First-principles data

Task: estimate the transition-state theory on RPBE with r2SCAN+rVV10's prefactor result for a single W adatom at a densely packed step edge of Cu(100) (remark: the same calculation in r2SCAN+rVV10 missed its lab check on barriers; the adatom is metastable, as it's lower once it enters or rearranges the surface; functionals disagree on its spin; the prefactor is assumed, and may be tenfold off).
Answer: Γex per path for step descent at 25 °C 2.7e+07 s⁻¹, Γex per path for step descent at 100 °C 2.6e+08 s⁻¹, Γex per path for step descent at 250 °C 3.5e+09 s⁻¹ and Γex per path for step descent at 400 °C 1.5e+10 s⁻¹

Q: What does transition-state theory on r2SCAN+rVV10 with PBEsol's prefactor give for a lone Ru adatom at an A step (square microfacet) of Ru(0001), with Ti at every third step-edge site (remark: this method missed its lab check on barriers; the adatom is metastable, as it's lower once it enters or rearranges the surface; the slab's magnetism may be an artefact; the added element's arrangement is assumed; the prefactor is assumed, and may be tenfold off)?
A: The Γex per path for step descent at 25 °C is 4.6e+07 s⁻¹, the Γex per path for step descent at 100 °C is 4.4e+08 s⁻¹, the Γex per path for step descent at 250 °C is 5.7e+09 s⁻¹ and the Γex per path for step descent at 400 °C is 2.4e+10 s⁻¹.